Calculated properties

## (2×1) Si(100) with Cl on every dimer atom, one each, etch step Cl(g) → Cl (on its neighbour Si), with the surface's Si-Si parted (the first reaction of Cl• near the C-Si back bond of (*Si)2CCl2; once the site has reacted with 1 Cl2; C in place of the reacting Si atom), 1.18 nm² cell
r2SCAN+rVV10 results
remark: includes the strain of a crowded layer; the path was followed in a higher electronic state
product-state length of the new Si-Cl bond: 2.11 Å